Simulation summary

a-Al2O3 slab with 7.2 surface OH per nm², inhibitor layer of octylphosphonic acid (bound by OctPO3H2 → OctPO3H2*), slab cell with a surface area of 1.11 nm² by ωB97M-V//r2SCAN+rVV10 (remark: r2SCAN+rVV10 missed its lab check on layers' densities and losses; one patch of a glass that a learned potential made; some protons have moved; the slab has a lower form) => mean reaction energy of the molecules added between 0 and 0.9 per nm² -2.70 eV, mean reaction energy of the molecules added between 0.9 and 1.8 per nm² -2.51 eV, mean reaction energy of the molecules added between 1.8 and 2.7 per nm² -2.02 eV, mean reaction energy of the molecules added between 2.7 and 3.6 per nm² -2.47 eV, mean reaction energy of the molecules added between 3.6 and 4.5 per nm² -2.04 eV, mean reaction energy of the molecules added between 4.5 and 5.4 per nm² -0.95 eV